Calculated properties

crystal; functional; remark; activation barrier from the adsorbed reactant [eV]
Co(CH2CHCH2)(CO)(ads) → Co(CH2CHCH2)(ads) + CO(ads) on mixed-terminated (Al/Co) CoAl(110); r²SCAN+rVV10//rev-vdW-DF2; "the same calculation in rev-vdW-DF2 missed its lab check; the energy of spin polarization is rev-vdW-DF2's; the program warned about an electronic state; may be too high, as its change with spin is borrowed; the slab's lower magnetic state isn't used"; 0.36